Computed values

Na₄Ni(PO₄)₂ (P2₁/c) by r2SCAN+U (remark: the magnetic order is undecided) -> net magnetization 0.00 μ_B/atom
cubic barium zirconate, gap: HSE06, wavelength: 589, thickness: 500 by r2SCAN with independent particles and HSE06's gap, at 589 nm -> sub-direct-gap refractive index n(589 nm) 2.07, Δn at 589 nm (for hν < direct E_g) 0.000
Cd₄TeSeS₂ (I4̄2m) by phonons at Γ and the response to a field (r2SCAN+rVV10) -> static dielectric constant ε_s (AMSET input) 9.8, effective polar optical phonon energy 29 meV
K2PdF5 (P4/mmm) by DFT (r2SCAN) -> largest atomic magnetic moment 0.40 Bohr magnetons, J_s 0.00 T, energy of the lowest non-ferromagnetic order relative to the ferromagnetic state -56 meV per magnetic atom
BaLa2O4 (Fd-3m) by hybrid DFT (HSE06) -> computed band gap E_g 4.84 eV
Cu3AsSe4 (I-42m) by DFT (r2SCAN) -> Λ at κ_cum/κ_L = 0.5 (r2SCAN phonon BTE, 300 K) 69.9 nm, relative weight of four-phonon processes in the scattering of heat-conducting phonons at 300 K (r2SCAN Boltzmann transport) 13.7 %
SrC2O2N2 (Cc) by DFT (r2SCAN) -> shear modulus G 20 GPa, Young's modulus 53 GPa
Na6Hf2O7 (C2/c), temperature: 300 by DFT (r2SCAN) -> maximum directional lattice thermal conductivity at 300 K from the Boltzmann transport equation with r2SCAN 3.51 W/m-K, lattice contribution to the thermal conductivity at 300 K (directional average, single isotope per element, r2SCAN + BTE) 3.15 W/m-K, relative weight of four-phonon processes in the scattering of heat-conducting phonons at 300 K (r2SCAN Boltzmann transport) 8.9 %, Λ at κ_cum/κ_L = 0.5 (r2SCAN phonon BTE, 300 K) 25.8 nm, lattice thermal conductivity along the a axis at 300 K from the Boltzmann transport equation with r2SCAN 3.29 W/m-K, phonon thermal conductivity along b at 300 K from r²SCAN Boltzmann transport calculations 3.19 W/m-K
BaFeF₄ (Cmc2₁) by r2SCAN+rVV10 -> largest atomic magnetic moment 3.36 Bohr magnetons, J_s 0.00 T, energy of the lowest non-ferromagnetic order relative to the ferromagnetic state -33 meV per magnetic atom [expt.: ordered moment = 4.1 μB (for Fe, 4.2 K)]
Tl₃P₁₁ (Cm) by HSEsol -> net magnetization 0.00 μ_B/atom
HgZn3Se4 (Pmn21) by derived from AMSET without the carriers' screening of phonons (r2SCAN's bands fitted to HSE06's, with spin-orbit coupling), and from the phonons' Boltzmann equation (r2SCAN) -> figure of merit zT at 600 K and optimal hole doping, with κ_l scaled from its 300 K value 0.27
NaSrGaF₆ (P2₁2₁2₁) by DFT (r2SCAN) -> net magnetization 0.00 μ_B/atom
Fe13Co3 (P4/mmm), (110) surface by DFT (r2SCAN) -> surface energy σ 2.62 J m⁻²
potassium heptafluoroprotactinate(V) (K₂PaF₇) (C2/c) by DFT (r2SCAN) -> crystal density 4.81 g/cc, E_hull (compound itself excluded from the hull) -9 meV per atom, E_coh per atom 5.19 eV atom⁻¹
Sr₄SeS₃ (C2/m) by MPB, on r2SCAN+rVV10 with the gap of HSE06 -> shortest wavelength with anomalous dispersion in a waveguide 765 nm
Sr3PtZn3 (Imm2) by DFT (r2SCAN) -> E_form -0.46 eV atom⁻¹